PBEsol predicts that LuRe2OsSi2 (Amm2) has a formation enthalpy of -0.5 eV atom⁻¹.